[HSE06] an O vacancy in a stack of amorphous HfO2 between Pt(111) electrodes, 5.2 Å from the electrode's outer plane at interface 2, in the amorphous HfO2, at a site bonded to 4 Hf, 9.9×10¹³ per cm² (remark: one site in one model; run without spin): charge state at the electrode's Fermi level = 2 e, number of Bader electrons that the electrode gains from the defect = 0.90, shortest distance across the vacancy, Hf-Hf = 3.20 Å
[transition-state theory on rev-vdW-DF2//r²SCAN+rVV10] bare (100) face of TiN, bis(ethylcyclopentadienyl)ruthenium adsorbed on a full inhibitor layer of 3-hexyne (bound by hexyne → C6H9* + ½ H2; 2.8 per nm²), less one molecule per cell,, A = 1.78 nm², P = 10 Pa (remark: not checked against measurements; its electronic state is in doubt; with estimated vibrations): log10 of the equilibrium fractional coverage by the intact molecule, ignoring reactions (250 °C) = -6.5
[a collision-limit estimate on CCSD(T)//PBE0-D3(BJ)] gas-phase reaction Hf(NH2)(NMe2)3 → Hf(NH2)(NMe2)2 + NMe2 (remark: not checked against measurements): log10 of an upper bound on the high-pressure rate constant in s⁻¹ (200 °C) = -23.9, log10 of an upper bound on the high-pressure rate constant in s⁻¹ (300 °C) = -16.4, log10 of an upper bound on the high-pressure rate constant in s⁻¹ (400 °C) = -11.1
[rev-vdW-DF2] hydroxylated (101) face of α-cristobalite SiO₂ with 4.9 OH nm⁻² present as single silanols, band of the Ru-C stretch of CH bonded to two C and Ru (one mode per cell) at the reacting site after the step O-H* + RuCp2 → O-Ru(C5H5)* + CpH, in-plane cell area of 1.6 nm² (remark: such values missed their lab check in r2SCAN+rVV10; the product may have lower forms; less sure, as it couples to atoms that were held): harmonic wavenumber = 447 cm-1
[binary-encounter-Bethe (BEB) theory on Hartree-Fock orbitals with an ωB97M-V threshold] gaseous Si(nPr)Cl3, name: trichloro(propyl)silane (remark: not checked against measurements): total electron-impact ionization cross section at 12 eV = 0.111 Å², total electron-impact ionization cross section at 15 eV = 1.54 Å², total electron-impact ionization cross section at 20 eV = 6.02 Å², total electron-impact ionization cross section at 30 eV = 12.5 Å², total electron-impact ionization cross section at 50 eV = 18.0 Å², total electron-impact ionization cross section at 70 eV = 19.1 Å²
[r²SCAN+rVV10] wurtzite GaN (101̄0) slab model (space group P63mc, 6 cation layers, no substrate), (2×1) surface cell of 33 Å², 2 H₂O adsorbed per side (remark: not checked against measurements): change from the bulk in the spacing between cation layers 1 and 2 (counted from the surface, mean of both faces) = 0.2 %, change from the bulk in the spacing between cation layers 2 and 3 (counted from the surface, mean of both faces) = -0.1 %, change from the bulk in the spacing between cation layers 3 and 4 (counted from the surface, mean of both faces) = -0.1 %
[PBE0-D3(BJ)] gaseous SeH(SMe): dipole moment = 1.59 D, HOMO energy = -6.92 eV, computed HOMO-LUMO gap = 5.78 eV, zero-point energy = 122.6 kJ/mol, standard entropy at 298 K = 314 J/(mol K), harmonic wavenumber of the strongest infrared band = 2366 cm-1
[r²SCAN ΔSCF on HSE06 geometries] amorphous HfO2 on amorphous Al2O3, O atom (bonded to 3 Al at 1.75 to 1.99 Å; 1.8 Å into the amorphous Al2O3 from the interface) in a stack (remark: atoms' shifts narrowly missed their lab check; one small model of the interface; the band offset between the layers probably has the wrong sign): core-level O 1s binding-energy shift (relative to the mean line inside the amorphous HfO2) = 0.99 eV
[r²SCAN on r²SCAN+rVV10 geometries] adsorbate-free Rh (111) facet, C atom (in CH3; bonded to 3 H, and to 2 Rh of the surface) of reacted SiMe3Cl (split into C2H6Si (on Rh), CH3 (on Rh) and Cl (on Rh)), θ = 1.01 nm⁻² (remark: other products may be lower): Bader charge of C (ground state) = -0.20 e, Bader charge of C (with the core hole, counting its charge) = -1.07 e, adsorbate's gain of Bader electrons with the core hole (which overstates the charge transfer) = 0.79
[HSE06] tetragonal (P42/nmc) Hf0.5Zr0.5O2 with Sn on 12.5% of the cation sites, stress-free, one quasi-random Hf14Zr14Sn4O64 cell (remark: not checked against measurements; the tetragonal cell is distorted, and is tetragonal only on average): computed band gap (counting any defect levels) = 5.57 eV
[r²SCAN+rVV10] adsorption structure of HCl on bare, non-hydroxylated m-HfO₂(001), coverage 0.95 per nm², reacted: split into Cl (on Hf) and H (on O), 1 Cl-H bond opened (remark: the surface is metastable, as it has a lower form): net Bader charge on the adsorbate's original atoms = -0.07 e, vacuum level shift on adsorption = 0.27 eV
[ωB97M-V without VV10//ωB97X-D3(BJ)] gaseous IF3, name: iodine trifluoride (remark: not checked against measurements): mean static electronic polarizability = 5.64 Å³
[ωB97X-D3(BJ)] reactant complex of the gas-phase abstraction Ir(EtCp)(chd) + CH3 → Ir(cyclo[CH2CHCHCHCHCH])(EtCp) + CH4, doublet; chd: 1,3-cyclohexadiene: C-H distance (bond that the reaction breaks) = 1.10 Å, C-H Mayer bond order (bond that the reaction breaks) = 0.92, C-H distance (bond that the reaction forms) = 2.96 Å, C-H Mayer bond order (bond that the reaction forms) = 0.00
[RPBE] SiH₄ on clean Ta-terminated θ-TaN(0001), molecular adsorption, coverage 1.12 nm⁻² (remark: the same calculation in r2SCAN+rVV10 missed its lab check; the surface is metastable, as it has a lower form; at best metastable, as a reacted form is lower in r2SCAN+rVV10): adsorption energy (negative if bound) = -2.35 eV
[rev-vdW-DF2] AlHCl₂* → AlHCl* + Cl* on Al/Ni-terminated NiAl(110) (remark: this method missed its lab check; no saddle was found on the path): energy of the proposed path's top above the adsorbed reactant = 0.47 eV, energy of the proposed path's top relative to the gas-phase reactant = -1.45 eV
[r²SCAN+rVV10//rev-vdW-DF2] adlayer of IrCp on Ir(211), in-plane cell area 1.09 nm² (remark: not checked against measurements; at best metastable in rev-vdW-DF2; a forced packing, past saturation): mean formation energy per adsorbate (4.6 per nm², against Ir(s), CH4(g) and H2(g)) = 5.84 eV
[r2SCAN] heavily boron-doped 3C-SiC (F-43m, doping concentration 1.5×10²¹ cm⁻³, 3.12% C-site substitution), neutral dopants arranged periodically, fixed undoped r2SCAN cell, without spin-orbit interaction (remark: not checked against measurements): shift on doping of the lowest level into which the valence band edge splits (minority spin) = -0.453 eV, spectral weight of the lowest level into which the valence band edge splits (minority spin) = 27 %, shift on doping of the second-lowest level into which the valence band edge splits (minority spin) = 0.319 eV, spectral weight of the second-lowest level into which the valence band edge splits (minority spin) = 72 %
[r²SCAN+rVV10] HfSiO₄ (amorphous), one H2 molecule, in the ring of 2 Hf, 4 Si and 6 O forming one cell's limiting constriction, whose centre lies 2.23 Å from the nearest atom of the undistorted network, shortest contact 2.12 Å for H···O (remark: a learned potential made the glass): length of the hop over the barrier = 5.4 Å, largest net move of an atom of the glass in the hop over the barrier = 0.1 Å, barrier of that single hop from its shallower side (at coarser settings) = 0.25 eV, barrier of that single hop from its deeper side (at coarser settings) = 0.47 eV
[HSE06 on r²SCAN geometries] amorphous InGaZnO4, Ga atom (bonded to 4 O; 3.91 Å from the defect) at interstitial H (charge -1; as a hydroxyl; nearest metals Ga at 2.4 Å, Ga at 2.4 Å, Zn at 2.6 Å, Zn at 3.1 Å and Zn at 3.1 Å) (remark: such values missed their lab check; a learned potential made the glass; metals trap two of the electrons, and in HSE06 such forms are almost never as stable as charge +1; includes a lasting rearrangement of the glass): quadrupole coupling C_Q of ⁷¹Ga = -15.4 MHz
[r2SCAN] amorphous mixed oxide of indium, gallium and zinc in the atomic proportions 1:1:2, Zn atom (bonded to 4 O at 1.95 to 2.12 Å), melt-quench model no. 4, without defects (remark: such values missed their lab check; a learned potential made the glass): quadrupole coupling C_Q of ⁶⁷Zn = 19.1 MHz, field-gradient asymmetry η = 0.20
[PBEsol ΔSCF on r²SCAN+rVV10 geometries] Si(100)-(2×1), with one OH and one H on each dimer, and every OH on the same side of the row, surface Si atom (bonded to H and 2 Si, and to C of the adsorbate; 1.4 Å below the adsorbate-free surface's top heavy atom) beside reacted hexafluoroacetylacetone (enol) (inserted into a surface Si-Si bond), coverage 0.85 per nm² (remark: its lab check passed, but had no case like this; other products may be lower): core-level Si 2p3/2 binding energy (from the vacuum level of the adsorbate-free surface, calibrated to one measured line) = 104.31 eV, core-level Si 2p3/2 binding-energy shift (relative to the substrate's own line) = 0.60 eV
[PBEsol] tetragonal (P42/nmc) Hf0.5Zr0.5O2 with Te on 6.25% of the cation sites, stress-free, one quasi-random Hf15Zr15Te2O64 cell (remark: not checked against measurements): shortest edge of the pseudocubic cell = 5.082 Å, middle edge of the pseudocubic cell = 5.085 Å, longest edge of the pseudocubic cell = 5.203 Å
[PBEsol] hydroxylated α-Al2O3(0001), with 15.3 bridging OH per nm², band of the O-H stretch of OH bonded to two Al (the higher in wavenumber of 2 such; 3 modes per cell) at the reacting site before the step O-H* + SiMe2(NMe2)2 → O-SiMe2(NMe2)* + HNMe2, 1.4 nm² cell (remark: such values missed their lab check in r2SCAN+rVV10): harmonic wavenumber (intensity-weighted mean) = 3757 cm-1
[rev-vdW-DF2] CH2C(O)O adsorbed on Mo(111): net Bader charge on the adsorbate = -1.26 e, work function change on adsorption (one adsorbate per 1.2 nm²) = 0.19 eV, highest harmonic wavenumber of the adsorbate = 2974 cm-1
[HSE06 on r²SCAN geometries] amorphous In-Ga-Zn oxide (In:Ga:Zn = 4:2:3), O atom (bonded to 1 In, 1 Ga and 1 Zn at 1.80 to 2.14 Å), defect-free, quenched sample 6 (remark: such values missed their lab check; a learned potential made the glass): quadrupole coupling C_Q of ¹⁷O = 4.23 MHz
[r²SCAN+rVV10] 4H-structured SrTiO₃, stress-free, space group Cmc21 (remark: not checked against measurements; the 4H hexagonal cell's phonons weren't tested): shortest lattice constant = 5.547 Å, middle lattice constant = 5.585 Å, longest lattice constant = 9.363 Å, volume per formula unit = 62.94 Å³, largest displacement from an ideal site = 0.43 Å
[ωB97M-V//ωB97X-D3(BJ)] gaseous Mg(NH2)(NEtMe), name: amido(ethylmethylamido)magnesium: N 2p share of the orbital emptied by vertical ionization = 77 %, H 1s share of the orbital emptied by vertical ionization = 19 %, root-mean-square radius of the orbital emptied by vertical ionization = 1.5 Å
[optB88-vdW//PBE0-D3(BJ)] the gas-phase reaction MoOF → MoF + O (remark: not checked against measurements): reaction enthalpy at 298 K = 691.2 kJ/mol
[r²SCAN+rVV10] H-covered Si(001)-2×1, with its top two layers of Ge, reaction H* + H* → H2(g) (recombinative desorption; both atoms leave one Ge atom) with both atoms from the first of two neighbouring top atoms that aren't dimerised (GeH-H and GeH-H), A = 2.36 nm² per surface cell: H-H distance at the transition state (a bond that the reaction forms) = 1.27 Å, Ge-H distance at the transition state (a bond that the reaction breaks, shorter of two) = 1.59 Å, Ge-H distance at the transition state (a bond that the reaction breaks, longer of two) = 1.71 Å, lower bound on the transition state's imaginary frequency = 1102 cm-1
[r2SCAN] an O vacancy in a stack of monoclinic ZrO2(010) between TiN(001) electrodes with 5.5 more O per nm², 9.7 Å from the electrode's outer plane at interface 1, in the monoclinic ZrO2, at a site bonded to 4 Zr, 9.2×10¹³ per cm² (remark: one site in one model): charge state at the electrode's Fermi level = 1 e, number of Bader electrons that the electrode gains from the defect = 0.36, shortest distance across the vacancy, Zr-Zr = 3.59 Å
[RPBE ΔSCF on r²SCAN+rVV10 geometries] bare (110) face of RuAl, surface Al atom (bonded to 6 Ru and 2 Al, and to O of the adsorbate; 0.1 Å above the adsorbate-free surface's top heavy atom) beside intact adsorbed acetic acid, θ = 1.00 nm⁻² (remark: its lab check passed, but had no case like this; its calibration, in a metal, may not carry over): core-level Al 2p3/2 binding energy (from the Fermi level, calibrated to one measured line) = 72.37 eV
[LDA] magnesium-doped wurtzite ZnO (16.7% of cation sites), (0001) film, +3% biaxial strain, one Zn₄₀Mg₈O₄₈ SQS (remark: the same calculation in r2SCAN+rVV10 missed its lab check): optical permittivity perpendicular to c = 4.49, optical permittivity along c = 4.51